1. gas-phase dissociative electron attachment e⁻ + Si(NH2)(OMe) → Si(NH2)⁻ + OCH3: B2GP-PLYP-D3(BJ)//ωB97X-D3(BJ) (remark: not checked against measurements; a ground state's spin is unsure) thermochemical threshold at 0 K 4.65 eV